Calculated properties

Calculations on an As dangling bond (backed by one Al, one Ga and one In) with added OH (charge -2; 0.1 Å into the In0.5Ga0.5As from the interface; nearest its centre are H at 1.2 Å, O at 1.3 Å and Al at 1.6 Å) in a stack of As-terminated In₀.₅Ga₀.₅As(001)/Al₂O₃ heterostructure with PBEsol on HSE06 geometries (remark: atoms' shifts narrowly missed their lab check; one small model of the interface; the alloy is an ordered stand-in; the passivant doesn't stay bonded at the defect; the defect has rebonded away from its first site) yield a defect-induced In 3d core-level binding-energy shift without final-state effects, for an individual atom 3.9 Å from the defect centre of -0.44 eV, a defect-induced Al 2p core-level binding-energy shift without final-state effects, for an individual atom 4.0 Å from the defect centre of -0.57 eV, a defect-induced ΔEB(O 1s) (initial state, one atom 4.0 Å from the defect center, lower of 2 distinct values there) of -0.59 eV, an initial-state ΔBE(O 1s) due to the defect (single atom, higher ΔBE of 2 site types 4.0 Å from defect center) of -0.30 eV, a defect-induced As 3d core-level binding-energy shift without final-state effects, for an individual atom 4.0 Å from the defect centre of -0.20 eV and a defect-induced O 1s core-level binding-energy shift without final-state effects, for an individual atom 4.6 Å from the defect centre of -0.71 eV. With rev-vdW-DF2, we obtain for the elementary step N₂O* → NO* + N* on CH₂CHCH₂-covered Mo(110) with 2.7 preadsorbed CH₂CHCH₂ per nm² (surface cell area 1.12 nm²) (remark: not checked against measurements; an adsorbed state may be short-lived; it may split as it lands) a reaction energy at infinite separation of the adsorbed species of -1.79 eV. Calculations on grain-boundary diffusion of S along the (10-12)[1-210] symmetric tilt boundary of hcp Ru with r2SCAN (remark: this method missed its lab check) yield an Em(S_Ru–V_Ru) along [1-210] of 1.88 eV, an Em(S_Ru–V_Ru) along [10-1-1] of 2.52 eV, a barrier to sulfur migration by an interstitial or interstitialcy mechanism along [1-210] of 1.02 eV and a barrier to sulfur migration by an interstitial or interstitialcy mechanism along [10-1-1] of 3.39 eV. Calculations on the reaction Si3H8* + F* → SiH3SiH2SiH2* + HF* on Si-terminated MnP-type RhSi(011) (axes b < a < c) precovered with 10.1 F per nm² (surface cell area 1.58 nm²) with harmonic transition-state theory on r2SCAN+rVV10//rev-vdW-DF2 (remark: the same calculation in rev-vdW-DF2 missed its lab check on clean surfaces' barriers; the surface itself rearranges; the layer rearranges into a lower form than its reference; the layer has a lower arrangement that the search missed; may include a further rebuilding of the surface; only an estimate, as no saddle converged) yield a log10 of the forward rate constant in site⁻¹ s⁻¹ at 200 °C and unit coverages of -12.9, a log10 of the forward rate constant in site⁻¹ s⁻¹ at 300 °C and unit coverages of -8.1 and a log10 of the forward rate constant in site⁻¹ s⁻¹ at 400 °C and unit coverages of -4.7. Calculations on a surface O atom (bonded to H and 3 La; donating an H bond to O; 0.4 Å above the adsorbate-free surface's top heavy atom) beside reacted HCOOH (split into CHO2 (on La) and H (on O)) on La₂O₃(0001) (hexagonal phase, clean surface) (areal coverage of 0.83 per square nanometer) with PBEsol ΔSCF on r2SCAN+rVV10 geometries (remark: its lab check passed, but had no case like this; other products may be lower; a little less sure, as it converged slowly) yield an O 1s core-level binding energy (CLBE, from the surface's pre-adsorption vacuum level, aligned to one measured peak) of 535.82 eV. With PBE0-D3(BJ)/SMD//B3LYP-D4, we obtain for the aqueous-phase hydrolysis of the Ti-O linkage by H₃O⁺ in the TiF₃-OTi(OH)₃ cluster representing TiO₂ (explicit solvation by 3 extra waters, 1 molar etchant, hydrolytic mechanism) (remark: this method missed its lab check; the metal has fewer neighbors than in many solids, so may react far more easily than its film; the metal may hold too few waters; ωB97M-V's barriers on metals are below measured ones; forms with a further bridge, which can be much lower, were left out) a Gibbs energy of activation at 25 °C taken as the largest increase from the reactants or any preceding minimum of 51.9 kJ mol⁻¹ and a log10 of the Eyring rate constant per bond (s⁻¹) at 25 °C and 1 M etchant of 3.7. Calculations on Pd on Sn's site in rutile SnO2 [P42/mnm] (charge -1, spin 1/2, about C2h symmetry, nucleus: Sn with 6 O at 2.00 to 2.08 Å, 3.19 Å from the atom with the most spin, mean of 2 alike) with HSE06 (remark: the isotropic part lacks core polarization) yield an A(¹¹⁹Sn) principal value (smallest in magnitude) of 80.7 MHz, an intermediate-magnitude principal value of the ¹¹⁹Sn hyperfine tensor of 97.8 MHz and a largest-magnitude principal value of the ¹¹⁹Sn hyperfine tensor of 97.8 MHz. Calculations on inward hopping of O atoms at the Ti₅Si₃(0001) surface with Si/Ti termination (oxygen at 2.1 atoms per nm², moving from its lowest energy minimum at depths up to 2.15 Å to its lowest at depths of 2.15 to 4.3 Å) with BEEF-vdW on rescaled rev-vdW-DF2 geometries (remark: not checked against measurements) yield an overall barrier height excluding zero-point energy of 2.59 eV. Calculations on Tc_Ge in rutile germanium dioxide (charge +2, spin 1/2, about D2h symmetry, nucleus: Ge with 6 O at 1.85 to 1.99 Å, 3.5 Å from the atom with the most spin, mean of 4 alike) with PBEsol on HSE06 geometries yield a site spin magnetisation (Voronoi-cell integration) of 0.004 electrons. With r2SCAN, we obtain for a suspended (112)-oriented film, 1.88 nm in thickness, of tetragonal Al₃Hf intermetallic [I4/mmm] (D022 structure, 8 atomic planes, 300 K, transport direction [11-1]) (remark: not checked against measurements) a conductance per unit width in the ballistic limit of 8.12 G₀/nm, a Sharvin conductance per unit cross section GSh/A of 0.335 ×10¹⁵ S/m², a ballistic G/A as a fraction of the bulk value of 0.690 and a conductivity relative to bulk at the same constant relaxation time of 0.443. Calculations on the (Zn_Ga–As_N) defect complex in α-gallium nitride (charge 0, spin 1/2, about Cs symmetry, nucleus: As with 3 Ga at 2.28 to 2.29 Å and 1 Zn at 2.37 Å, part of the defect and with the most spin) with PBEsol on HSE06 geometries yield a ⁷⁵As nuclear quadrupole coupling constant of 176 MHz and a site spin magnetisation (Voronoi-cell integration) of 0.388 electrons. With HSE06, we obtain for the (P_Si–F_O) defect complex in hafnon (hafnium silicate) (charge +1, spin 1/2, about Cs symmetry, nucleus: O with 1 P at 1.54 Å and 2 Hf at 2.26 Å, 1.54 Å from the atom with the most spin) (remark: this charge is never the stable one) a smallest-magnitude principal value of the ¹⁷O hyperfine tensor of -40.3 MHz, a principal component of A(¹⁷O) with the second-largest magnitude of -42.1 MHz, a ¹⁷O A-tensor eigenvalue of largest magnitude of -87.1 MHz and a core-polarization contribution to the ¹⁷O isotropic hyperfine coupling constant of 10.8 MHz. With r2SCAN+rVV10, we obtain for tetragonal (P4mm) PbZr₀.₅Ti₀.₅O₃(001) sandwiched between short-circuited Ni(001) electrodes (17 cation planes thick, ending in (Zr,Ti)O2, ordered alloy, fcc Ni strained to fit the film, abrupt single-domain model, at the interface that the polarization points away from) (remark: not checked against measurements) a distance between the film's outermost cation plane and the first electrode plane of 2.26 Å, a vertical buckling in the electrode's terminating layer at the interface of 0.53 Å, an areal charge density σ of the nearer electrode half from Bader analysis of 2.31 e/nm², a mean magnetic moment in the electrode's first plane of 0.82 μB, an average Bader charge per O atom in the film's outermost O layer of -1.23 e and a maximum height of the film's O atoms above its outermost cation plane of 0.29 Å. Calculations on the reaction MoI4(g) + 10/3 SiH3N(CH3)2(g) → MoSi2(s) + 4/3 SiI3N(CH3)2(g) + 2 CH3NCH2(g) + 6 H2(g) with ωB97M-V with measured sublimation enthalpies and rev-vdW-DF2's formation energy of the solid (remark: this method missed its lab check) yield a change in enthalpy on reaction, ΔH, at 298 K of -2.14 eV. With RPBE, we obtain for Nb self-diffusion in bulk bcc Nb (remark: the same calculation in r2SCAN missed its lab check) a migration barrier of the Nb vacancy of 0.44 eV and a migration barrier of the Nb self-interstitial of 0.23 eV. Calculations on the (Va_Al–C_N) defect complex in 2H-aluminum nitride (net spin moment: 0 μB for charge -2, 1 μB for charge -3, metastable defect configuration for charge -2) with HISS (remark: the pair isn't bound at some charges; such values missed their lab check) yield an E(q = -2, Req of q = -3) − E(q = -2, Req of q = -2) of 0.73 eV, a Huang-Rhys parameter for charge state -2, from the relaxed geometry of charge state -3 of 12, an effective harmonic phonon energy of the q = -2 potential energy curve in the -2/-3 configuration coordinate diagram of 51 meV, an E(q = -3, Req of q = -2) − E(q = -3, Req of q = -3) of 0.75 eV, a Huang-Rhys parameter for charge state -3, from the relaxed geometry of charge state -2 of 12 and an effective harmonic phonon energy of the q = -3 potential energy curve in the -2/-3 configuration coordinate diagram of 52 meV. With harmonic transition-state theory on r2SCAN+rVV10//rev-vdW-DF2, we obtain for the reaction Ti(N(CH3)2)4* → Ti(N(CH3)2)3* + N(CH3)2* on Si-terminated C54-TiSi2(111) precovered with 3.9 N(CH3)2 per nm² (1.82 nm² cell) (remark: the same calculation in rev-vdW-DF2 missed its lab check on clean surfaces' barriers; the search may have missed a lower arrangement of the layer; may be too fast, as any rise to the separated fragments isn't counted) a log10 k_fwd (s⁻¹) at 200 °C of -14.5, a log10 k_fwd (s⁻¹) at 300 °C of -10.1, a log10 k_fwd (s⁻¹) at 400 °C of -7.0 and a log₁₀ of the reaction probability per gas-surface collision at 300 °C, without blocking by the layer of -23.4. With CCSD(T)//ωB97X-D3(BJ), we obtain for the gas-phase dissociation Nb(SiH3)F4 → NbF4 + SiH3 (remark: not checked against measurements) a bond dissociation energy (BDE) at 0 K of 1.82 eV. With r2SCAN molecular dynamics, we obtain for the recoil ejection of F from the surface of initially bare amorphous InGaZnO4, then modified (added HF: 3.4 per nm²) (kick along the outward normal to the F atom, which has 1 F-In bond to the surface and lies 0.90 Å below the highest atom, 1.16 nm² cell at 0 K, one trajectory after a recoil of 6.529 eV) (remark: the fragment may still share charge with the slab where its flight was stopped; a learned potential made the glass) a mag. moment on the F (atomic spheres, 6.73 fs) of 0.00 μ_B, a mag. moment on the F (atomic spheres, 14.03 fs) of 0.00 μ_B, a mag. moment on the F (atomic spheres, 20.78 fs) of 0.00 μ_B, a mag. moment on the F (atomic spheres, 29.66 fs) of 0.00 μ_B, a mag. moment on the F (atomic spheres, 40.16 fs) of 0.29 μ_B and a mag. moment on the F (atomic spheres, 50.66 fs) of 0.36 μ_B. Calculations on La diffusion via vacancies in cubic ruthenium monosilicide [Pm-3m] (occupying the Ru lattice site, associated with a missing Ru atom) with RPBE on r2SCAN geometries (remark: not checked against measurements) yield a solute–vacancy binding energy (positive = attractive) of 0.94 eV. Calculations on a C atom (in C4H10Al; bonded to 2 H, C and Al; one of 2 alike) of reacted AlEt3 (split into C4H10Al (on Cu and O) and C2H5O (with O from the slab, with no bond to the surface)) on bare Cu₂O (111) substrate (areal coverage of 0.81 per square nanometer) with r2SCAN on r2SCAN+rVV10 geometries (remark: another termination may be more stable; the surface is metastable, as it has a lower form; other products may be lower) yield a Bader atomic charge q(C) in the electronic ground state of -0.58 e, a final-state partial charge on C from Bader analysis, including the charge of the core hole of -1.28 e, a Bader electrons gained by the adsorbate upon core-hole creation (overestimates the charge transfer) of 0.18 and a peak-to-peak variation of the initial-state carbon 1s shift among like atoms of 0.09 eV. With CCSD(T)//ωB97X-D3(BJ), we obtain for the gas-phase ion-pair formation e⁻ + ZnHPh → ZnH⁺ + Ph⁻ + e⁻ (remark: not checked against measurements) a thermodynamic energy threshold E_thr at 0 K of 10.45 eV. Calculations on an O atom (bonded to 4 In at 2.14 to 2.23 Å) in amorphous 3:2:1 indium-gallium-zinc oxide (quenched sample no. 3, free of defects) with HSE06 on r2SCAN geometries (remark: such values missed their lab check; a learned potential made the glass) yield a C_Q (e²qQ/h) of ¹⁷O of -1.70 MHz. With binary-encounter-Bethe (BEB) theory on G0W0 levels//ωB97X-D3(BJ), we obtain for gaseous SnH3(NMe2) (name: (dimethylamido)trihydridotin) (remark: this method missed its lab check) a σ_max (total electron-impact ionization) of 14.0 Å². With r2SCAN+rVV10 + harmonic transition-state theory on rescaled rev-vdW-DF2 geometries and vibrations, we obtain for near-surface N out-diffusion in Rh(100) (5.2 N/nm² adlayer (3/cell), weakest-bound atom, 2.15–4.3 Å deep → subsurface ≤ 2.15 Å deep, most stable site of each range, rest on the surface) (remark: not checked against measurements) a log₁₀[k(200 °C)/s⁻¹] of 0.4, a log₁₀[k(300 °C)/s⁻¹] of 2.6 and a log₁₀[k(400 °C)/s⁻¹] of 4.1. With r2SCAN, we obtain for a Zn atom (bonded to 4 O at 1.95 to 2.11 Å) in amorphous gallium zinc oxide with an atomic Ga:Zn ratio of 2:1 (quenched sample no. 5, free of defects) (remark: such values missed their lab check; a learned potential made the glass) a ⁶⁷Zn quadrupolar coupling constant C_Q of 24.9 MHz and an asymmetry parameter of the nuclear quadrupole interaction of 0.39. Calculations on the cubic barium zirconate(100) surface [Pm-3m] (cubic perovskite structure, 16.8 Å slab, relaxed in the 1×1 cell, cut between atomic planes 2.10 Å apart, with Zr and O outermost on one side and Ba and O on the other) with r2SCAN (remark: may depend on the slab's thickness; may be a surface state) yield a depth of the highest occupied level below E_vac on the side terminated by Zr and O of 4.94 eV and a depth of the highest occupied level below E_vac on the side terminated by Ba and O of 3.27 eV. With harmonic transition-state theory on optB88-vdW//rev-vdW-DF2, we obtain for cyclo[C(CO)CHCHCHCH]* + O* → cyclo[C(CO)CCHCHCH]* + OH* on Pt(111) (remark: the same calculation in rev-vdW-DF2 missed its lab check on barriers) a log10 of the forward rate constant in site⁻¹ s⁻¹ at 200 °C and unit coverages of -1.3, a log10 of the forward rate constant in site⁻¹ s⁻¹ at 300 °C and unit coverages of 1.4, a log10 of the forward rate constant in site⁻¹ s⁻¹ at 400 °C and unit coverages of 3.2 and a log10(k_rev/s⁻¹) at 300 °C, per site at unit coverages of 5.7. With r2SCAN+rVV10, we obtain for a gain peak (mostly the antisymmetric Si-H stretch of SiH3 bonded to Ge) in the infrared difference spectrum (after less before, reacting groups only, field normal to the surface, 20 cm-1 line width) of the step SiH4(g) → SiH3* + H* (at the two atoms of one dimer (bare Ge and bare Ge)) on otherwise chlorine-saturated 2×1 germanium (001) surface (cell area 2.6 nm²) (remark: not checked against measurements; the product may have lower forms) a height-matched single-line IR intensity gained per simulation cell of 1.2 km/mol. With r2SCAN + one-dimensional multiphonon theory with HSE06 coupling, we obtain for Pb_Zn in wurtzite zinc oxide (spin-polarized, total moment 0 μB at charge state +2 and 1 μB at charge state +1) (remark: other routes probably dominate; such values missed their lab check badly, and real capture can be far faster) a direct nonradiative multiphonon hole capture cross section at T = 300 K, initial charge state +1 of 2.9e-22 cm². With PBEsol at r2SCAN's lattice, we obtain for the (Hᵢ–Va_S) defect complex in cubic zinc sulfide (charge -1, C2v symmetry, local vibrational mode: the 2nd highest of 3, a bend or wag of H across its bonds to Zn and Zn) (remark: the cell may be too small) a harmonic mode frequency ω (64-site supercell, Brillouin zone sampled at one point) of 620 cm-1. Calculations on F_P in cubic aluminum phosphide (q = +2, with off-site relaxation of the fluorine atom) with HSE06 (partly with r2SCAN force constants) + T-matrix (remark: not checked against measurements; the defect's scattering is probably a little low; a charged defect's resonance can depend on the cell's size) yield a frequency of the lowest phonon-scattering resonance, sharp or broad, determined from scattering phase shifts of 6.5 THz.